Computed values

## adlayer of atomic Si on Si-terminated tetragonal WSi2(112), 1.24 nm² cell
rev-vdW-DF2 results
remark: not checked against measurements; the surface itself rearranges
mean formation energy per adsorbate at 7.2 per nm², against SiH4(g) and H2(g): -0.13 eV
mean formation energy per adsorbate at 14.5 per nm², against SiH4(g) and H2(g): -0.06 eV
mean formation energy per adsorbate at 16.9 per nm², against SiH4(g) and H2(g): -0.01 eV

## Σ11 (332) [1-10] symmetric tilt boundary of face-centered cubic gold
r²SCAN results
remark: not checked against measurements
work of separation relative to the crystal's relaxed free surfaces: 1.52 J/m^2
bulk work of separation W_sep for the same planes as the GB: 1.85 J/m^2

## dissociative electron ionisation of isolated CuCl(NH2) (products: CuCl, NH2⁺, 2 e⁻)
B2GP-PLYP-D3(BJ)//ωB97X-D3(BJ) results
remark: not checked against measurements; the double hybrid and the other functionals disagree
0 K thermochemical threshold energy: 12.58 eV

## beta-silicon nitride (space group P63/m, hexagonal), phosphorus on the silicon site complexed with the hydrogen interstitial, charge -1, spin 1/2, about C1 symmetry, nucleus: P with 2 N at 1.74 to 1.76 Å, part of the defect and with the most spin
DD-PBE0 on HSE06 geometries results
remark: this charge is never the stable one; the isotropic part lacks core polarization
³¹P Fermi contact hyperfine constant: 299 MHz
³¹P anisotropic hyperfine coupling constant b (A∥ = a + 2b): 274 MHz

## gaseous CF3OO, name: trifluoromethylperoxyl radical
r2SCAN-D4//ωB97X-D3(BJ) results
remark: not checked against measurements
vertical ionization energy: 11.79 eV
adiabatic ionisation potential (AIP) for forming the cation as weakly bound fragments: 10.25 eV
electron affinity (vertical): 1.37 eV
anion vertical detachment energy: 2.85 eV

## surface reaction SiHI(ads) → SiH(ads) + I(ads) on C49-TiSi2(021) with Si termination (lattice parameters a < c < b)
r2SCAN+rVV10//rev-vdW-DF2 results
remark: the same calculation in rev-vdW-DF2 missed its lab check
activation energy from the adsorbed reactant: 0.28 eV

## GaN(10-10) (clean surface), C atom (bonded to 2 C and N) of intact adsorbed aniline, coverage 1.01 per nm²
r2SCAN ΔSCF on r2SCAN+rVV10 geometries results
remark: its lab check passed, but had no case like this; less sure, as electrons probably drifted into a level that the hole pulls down
carbon 1s ionisation energy referred to the adsorbate-free surface's vacuum level after calibration against a single measured line: 291.41 eV

## aqueous cleavage of the Ge-Ge bond of Ge(OH)2-Ge on an edge of a ten-atom cage cut from germanium and capped with H, as on a (100) face (a cluster model of germanium) by HF, 3 further explicit waters, etchant at 1 mol/L, associative path
r2SCAN-D4/SMD//B3LYP-D4 results
remark: this method missed its lab check
ΔG of the reactant complex vs. separated reactants (25 °C): 6.2 kJ mol⁻¹
Gibbs free energy of the first transition state (Ge-F bond formation and 2 H transfers) relative to the separated reactants at 25 °C: 55.4 kJ mol⁻¹
relative free energy ΔG of the adduct IM1 at 25 °C (separated reactants taken as zero): 56.8 kJ mol⁻¹
free energy of the Ge–Ge cleavage transition state TS2 at 25 °C relative to the reactants at infinite separation: 109.7 kJ mol⁻¹
ΔG of the second intermediate vs. separated reactants (bond broken, new group bound to the center, 25 °C): 105.0 kJ mol⁻¹
Gibbs free energy of intermediate 3 (bond cleaved, new group on the central atom) relative to the separated reactants at 25 °C: 112.2 kJ mol⁻¹